Computed values

| Formula | Symmetry | Case | Functional | Remark | Result |
|---|---|---|---|---|---|
| Al₂O₃ on (0001)-oriented Al₀.₂₅Ga₀.₇₅N | - | Al atom (bonded to 1 H at 1.69 Å and 4 O at 1.80 to 1.88 Å; bonded to the added H; 1.7 Å into the amorphous Al2O3 from the interface at the Ga face (0001) of Al0.25Ga0.75N) at interstitial H (charge -1; 0.3 Å into the amorphous Al2O3 from the interface at the Ga face (0001) of Al0.25Ga0.75N) in a stack | PBEsol ΔSCF on HSE06 geometries | atoms' shifts narrowly missed their lab check; one small model of the interface; the glass has partly ordered; the frozen core made Al's shifts 12% off in test molecules; includes this model's interface dipole | ΔEB(Al 2p) with respect to the mean EB inside the Al₀.₂₅Ga₀.₇₅N without the defect 0.00 eV; Al 2p core-level shift in the initial-state approximation, relative to the average for atoms inside the Al₀.₂₅Ga₀.₇₅N in the absence of the defect -0.43 eV; screening contribution to the Al 2p core-level shift, referenced to the average inside the Al₀.₂₅Ga₀.₇₅N without the defect 0.43 eV |
| SiO₂/Al₀.₂₅Ga₀.₇₅N stack with interfaces on the polar Al₀.₂₅Ga₀.₇₅N faces | - | Al atom (bonded to 4 N at 1.80 to 1.91 Å; 1.8 Å from the defect's centre; 1.4 Å into the Al0.25Ga0.75N from the interface at the N face (000-1) of Al0.25Ga0.75N) at an N dangling bond (backed by two Al and one Ga) (charge -1; 1.1 Å into the Al0.25Ga0.75N from the interface at the N face (000-1) of Al0.25Ga0.75N) in a stack | r2SCAN ΔSCF on HSE06 geometries | atoms' shifts narrowly missed their lab check; one small model of the interface; the frozen core made Al's shifts 12% off in test molecules | ΔEB(Al 2p) with respect to the mean EB inside the Al₀.₂₅Ga₀.₇₅N without the defect -1.06 eV |
| Si₃N₄/Al₀.₂₅Ga₀.₇₅N stack with interfaces on the polar Al₀.₂₅Ga₀.₇₅N faces | - | Al atom (bonded to 4 N at 1.80 to 1.95 Å; 3.7 Å from the defect's centre; 1.4 Å into the Al0.25Ga0.75N from the interface at the N face (000-1) of Al0.25Ga0.75N) at interstitial H (charge -1; 4.6 Å into the Al0.25Ga0.75N from the interface at the N face (000-1) of Al0.25Ga0.75N) in a stack | r2SCAN ΔSCF on HSE06 geometries | atoms' shifts narrowly missed their lab check; one small model of the interface; the frozen core made Al's shifts 12% off in test molecules | change in the same atom's Al 2p binding energy on introducing the defect -0.56 eV |
| hafnon (HfSiO₄) | - | vacancy–Al defect pair (v_O–Al_Si), charge +1, atom: Al with 4 O at 1.71 to 1.99 Å, part of the defect | PBEsol ΔSCF on r2SCAN geometries | such values missed their lab check, which had only other elements | Al 2p XPS chemical shift vs. Al on the Si site (q = -1) 1.36 eV |
| beta-Ga₂O₃ | C2/m | Be–Al defect pair (Be_Ga–Al_Ga), charge -1, on the Ga site with 6 O at 1.94 to 2.07 Å and the Ga site with 4 O at 1.84 to 1.87 Å, atom: Al with 6 O at 1.87 to 1.99 Å, part of the defect | r2SCAN ΔSCF | such values missed their lab check, which had only other elements | Al 2p XPS chemical shift vs. Al on the Ga site (q = 0) -0.40 eV; Al 2p BE shift due to initial-state effects, relative to the Al-on-Ga defect at q = 0 -0.39 eV; Al 2p XPS shift due to final-state effects (referenced to aluminum substituting for gallium in the 0 charge state) -0.01 eV |
| Al₂O₃ on the cation-terminated In₀.₅Ga₀.₅As(001) surface | - | Al atom (bonded to 4 O at 1.75 to 1.80 Å; 2.0 Å from the defect's centre; 3.4 Å into the amorphous Al2O3 from the interface) at an O vacancy (charge +2; 1.7 Å into the amorphous Al2O3 from the interface) in a stack | HSE06 ΔSCF | atoms' shifts narrowly missed their lab check; one small model of the interface; the alloy is an ordered stand-in; the frozen core made Al's shifts 12% off in test molecules | aluminum 2p binding energy minus its average over the interior of the amorphous Al₂O₃ lacking the defect 1.05 eV |
| all-amorphous HfO₂-on-Al₂O₃ stack | - | Al atom (bonded to 4 O at 1.72 to 1.93 Å; 2.7 Å from the defect's centre; 5.1 Å into the amorphous Al2O3 from the other interface) at an O vacancy (charge +2; 4.2 Å into the amorphous Al2O3 from the interface) in a stack | r2SCAN ΔSCF on HSE06 geometries | atoms' shifts narrowly missed their lab check; one small model of the interface; includes a wider rearrangement of the stack; the frozen core made Al's shifts 12% off in test molecules | aluminum 2p binding energy minus its average over the interior of the amorphous Al₂O₃ lacking the defect 0.71 eV |
| Al₂O₃ on (0001) 4H-SiC | - | Al atom (bonded to 4 O at 1.71 to 1.78 Å; 3.0 Å from the defect's centre; 5.8 Å into the amorphous Al2O3 from the interface at the Si face (0001) of 4H-SiC) at an O vacancy (charge +2; 2.9 Å into the amorphous Al2O3 from the interface at the Si face (0001) of 4H-SiC) in a stack | HSE06 ΔSCF | atoms' shifts narrowly missed their lab check; one small model of the interface; includes a wider rearrangement of the stack; atoms move off their sites; the frozen core made Al's shifts 12% off in test molecules | aluminum 2p binding energy minus its average over the interior of the amorphous Al₂O₃ lacking the defect 0.20 eV |